Simulation summary

a-Ta0.7Sm0.3O2.2–4H-SiC interface
functional: r2SCAN with hybrid band edges
remark: a learned potential made the glass; this method failed a lab check: barrier for electrons; 4f levels left out
CBO (Ta0.7Sm0.3O2.2 relative to 4H-SiC): 0.302 eV